Simulation summary

When CoNiSn₂ [Pmma, #51] is calculated with SevenNet-0 (machine-learned potential), the formation enthalpy is -0.1 eV per atom.
We ran DFT (PBE) on Ta₉Re₄Co [P6₃/mmc, #194] and found that its formation enthalpy is -0.1 eV per atom.
We ran r2SCAN meta-GGA on GaBP₂ [P4̄m2, #115] (remark: doubtful: it includes the strain energy of another functional's geometry) and found that its formation enthalpy is -0.2 eV per atom.
We ran DFT (PBE) on Sc₄RuZnGa₂ [R3̄m, #166] (remark: doubtful: it includes the strain energy of another functional's geometry) and found that its formation enthalpy is -0.6 eV per atom.
We ran PBE+rVV10L on ordered Hf₀.₂₅Ti₀.₇₅O₂ [C2/m, #12] (remark: doubtful: it includes the strain energy of another functional's geometry) and found that its formation enthalpy is -3.2 eV per atom.
We ran r2SCAN meta-GGA on Pb₃HfZr₂S₉ [Cmmm, #65] and found that its formation enthalpy is -1.2 eV per atom.
When LaSbIn2O6 [P-3m1] is calculated with MACE-MPA-0+D3(BJ) (machine-learned potential), the formation enthalpy is -2.1 eV per atom.
When Ba2ZrTiO6 [Fm-3m] is calculated with MACE-MPA-0 (machine-learned potential), the formation enthalpy is -3.3 eV per atom.
When ordered BaHf₀.₅Ti₀.₅O₃ [Fm3̄m, #225] is calculated with DFT (PBEsol), the formation enthalpy is -3.4 eV per atom.
We ran DFT (PBE) on LiCu₃Al₄O₈ [C2, #5] (remark: doubtful: it includes the strain energy of another functional's geometry) and found that its formation enthalpy is -2.0 eV per atom.
When ordered Ta₀.₂Nb₀.₈N [R3̄m, #166] is calculated with SevenNet-0 (machine-learned potential), the formation enthalpy is -0.9 eV per atom.
We ran DFT (PBE) on ScGaSi₂O₇ [C2, #5] and found that its formation enthalpy is -2.7 eV per atom.
We ran DFT (PBE) on tin dioxide (SnO₂) [P3₂21, #154] and found that its formation enthalpy is -1.1 eV per atom. Experimentally, SnO2 (rutile, P42/mnm) has a formation enthalpy of -138.8 kcal/mol.
When WReTe₄ [P6̄m2, #187] is calculated with DFT (PBE) (remark: doubtful: it includes the strain energy of another functional's geometry), the formation enthalpy is 0.2 eV per atom.
We ran r²SCAN+rVV10 on MgMnC₂O₆ [R3̄, #148] (remark: doubtful: it includes the strain energy of another functional's geometry) and found that its formation enthalpy is -2.0 eV per atom.
When KErH₂ [P3̄m1, #164] is calculated with r2SCAN meta-GGA, the formation enthalpy is -0.3 eV per atom.
We ran SevenNet-0 (machine-learned potential) on MgZnSnO₄ [Imma, #74] and found that its formation enthalpy is -1.9 eV per atom.
We ran MACE-MPA-0 (machine-learned potential) on titanium phosphide (TiP) [P6̄m2, #187] and found that its formation enthalpy is -1.1 eV per atom. Experimentally, TiP (hexagonal, P63/mmc) has a formation enthalpy of -283 kJ/mol, or -1.47 eV/atom (298 K).
We ran rev-vdW-DF2 on ordered Sn₀.₁₂₅Ge₀.₈₇₅S₀.₂₅Se₀.₇₅ [Pm, #6] and found that its formation enthalpy is -0.3 eV per atom.
When cristobalite-type germanium dioxide [P4₁2₁2, #92] is calculated with rSCAN (remark: doubtful: it includes the strain energy of another functional's geometry), the formation enthalpy is -1.7 eV per atom. As measured, GeO2 (phase not stated) has a formation enthalpy of -538 kJ/mol, or -1.86 eV/atom (298 K).
We ran DFT (PBE) on Zr4ZnGeC2 [P-6m2] and found that its formation enthalpy is -0.7 eV per atom.
When 2H-silicon carbide [P6₃mc, #186] (started as wurtzite) is calculated with DFT (PBE) (remark: doubtful: it includes the strain energy of another functional's geometry), the formation enthalpy is -0.3 eV per atom. In experiments on SiC (phase not stated), the formation enthalpy is -65.3 kJ/mol (298 K, marked uncertain).
We ran PBE+D3(BJ) on ordered In₀.₂₅Ga₀.₇₅Se [P3m1, #156] and found that its formation enthalpy is -0.5 eV per atom.
When HfTi₂Cr₂N₅ [R3m, #160] is calculated with SevenNet-l3i5 (machine-learned potential), the formation enthalpy is -1.2 eV per atom.
When Cu8S5Se3 [P3m1] is calculated with DFT (PBEsol), the formation enthalpy is -0.2 eV per atom.
When Ti₃W₃Al₂C₄ [P3̄m1, #164] is calculated with optB88-vdW (remark: doubtful: it includes the strain energy of another functional's geometry), the formation enthalpy is -0.6 eV per atom.
When Nb₃RuCN₂ [I4mm, #107] is calculated with DFT (PBE), the formation enthalpy is -0.5 eV per atom.
We ran rev-vdW-DF2 on NbCuCoAg [Pmmm, #47] (remark: doubtful: it includes the strain energy of another functional's geometry) and found that its formation enthalpy is 0.2 eV per atom.
We ran DFT (PBE) on Sc₂CoFeO₆ [R3, #146] and found that its formation enthalpy is -2.2 eV per atom.
We ran DFT (PBE) on cobalt(II,III) oxide (Co₃O₄) [Fd3̄m, #227] and found that its formation enthalpy is -1.1 eV per atom. When it is measured, the formation enthalpy is -891 kJ/mol.
We ran PET-OMat-S (machine-learned potential) on TiNbSi₂ [Immm, #71] and found that its formation enthalpy is -0.5 eV per atom.
When ordered PbZr₀.₅Ti₀.₅O₃ [P4mm, #99] is calculated with r2SCAN meta-GGA (remark: doubtful: it includes the strain energy of another functional's geometry), the formation enthalpy is -2.7 eV per atom.